According to DFT-r2SCAN, an O atom (bonded to 3 Ga; 2.72 Å from the defect) at interstitial H (charge -1; as H on metal; nearest metals Ga at 1.5 Å, Ga at 2.5 Å, Ga at 3.0 Å, Ga at 3.1 Å and Ga at 3.3 Å) in amorphous In-Ga-O with In:Ga = 1:2 (remark: such values missed their lab check; a learned potential made the glass; usually not the lowest form at this charge) has a quadrupole coupling C_Q of ¹⁷O of 5.69 MHz and a field-gradient asymmetry η of 0.22.
At the r²SCAN with semicore states level, an O atom (bonded to 2 Ga and 1 Zn at 1.86 to 1.96 Å) in amorphous Ga-Zn oxide (Ga:Zn = 1:1) (defect-free, quenched sample 5) (remark: such values missed their lab check; a learned potential made the glass; the sign means little, as η is near 1) shows a quadrupole coupling C_Q of ¹⁷O of 3.29 MHz.